Simulation summary

Q: What does LDA on r2SCAN+rVV10 geometries give for a free film of brookite (Pbca) TiO2 (bare, from bulk and surface energies alone) (remark: the same calculation in r2SCAN+rVV10 missed its lab check; probably wrong, as the bulk phases come out in the wrong order; rough under about 2 nm)?
A: The thickness above which it is more stable than the rutile (P42/mnm) phase (at that phase's density) is 1.9 nm.